PBEsol run on HgAl4Sb4Te [#160] finished: E_form = -0.12 eV per atom
r²SCAN run on thallium vanadium bromide (TlVBr6) [#216] finished: median optical transition energy = 1.453 eV
r²SCAN run on RbInI4O12 [C2] finished: electron effective mass = 1.63 mₑ
PBE run on Er-Zr-Fe-Sn compound ErZr4Fe5Sn5 [#160] finished: lattice constant a = 4.443 Å, unit-cell edge length c = 54.71 Å
PBEsol run on aluminum silver molybdenum oxide (AlAgMo2O8) [#164] finished: volume per atom = 14.0 Å3/atom
r²SCAN run on yttrium germanide (YGe2) [#63] finished: volume per atom = 21.4 Å3/atom
PBEsol run on calcium zinc vanadium oxide (CaZnV2O7) [#5] finished: compression modulus = 89 GPa
r²SCAN run on lanthanum yttrium aluminum oxide (LaYAl2O6) [#44], +1.6% axial strain along [100] at fixed cross-section finished: average distance from each atom to its closest neighbor = 1.990 Å, distance from aluminum to the closest atom in its first coordination shell = 1.893 Å, longest Al–X distance (X = first-shell neighbor) = 1.924 Å
revM11 run on C8O4Se2 [#58], pressurized to 1 GPa finished: calculated smallest direct gap = 7.049 eV
HSE06 run on Ga4AlBP4Sb2 [Cm] finished: calculated smallest direct gap = 1.651 eV, hole eff. mass (directional harmonic avg.) = 0.212 mₑ
PBEsol+DMFT run on Pd-Ag compound Pd2Ag [#139] finished: maximum long-time d-shell magnetic moment in the paramagnetic phase = 0.068 μ_B, instantaneous d-shell moment (maximum over sites) = 0.654 μ_B, quasi-particle mass in units of the bare band mass = 1.130
PET-MAD-S 1.6 (machine-learned potential) run on scandium indium gallium carbide (Sc4InGaC2) [#166] finished: frequency of the lowest Γ-point optical mode (negative values denote imaginary frequencies) = 51.50 cm⁻¹